Computed values

compound, symmetry, case, theory, remark, calculated maximum bandgap in the neighbourhood of the Fermi energy [eV], calculated energy gap between occupied and unoccupied states [eV], total spin magnetic moment of the cell [μB], largest local magnetic moment (spin contribution) [μB]
SnGeSiN₄, "Pm, no. 6", "point defect Al_Ge (site 1 of 2), 1 of 4 replaced", HSEsol, -, 1.877, 0.000, 1, 0.290
Cd4SSe2Te, P3m1, "neutral Cd vacancy (next to 3 S and 1 Se), 32-atom cell", HSEsol, "doubtful: the moment doesn't fit the electron count, so bands are partly filled on this k-mesh", 1.219, 0.000, 1, 0.170